Calculated properties

r²SCAN gives Ag2 Au1 La3 (space group P4/mmm) a wavelength of the dip in reflectivity of 630 nm and a reflectance R(λ_dip) of 52 %.

r²SCAN predicts that Ba1 Ru1 Zn3 (space group Pm-3m) has a wavelength of the dip in reflectivity of 420 nm and a reflectance R(λ_dip) of 16 %.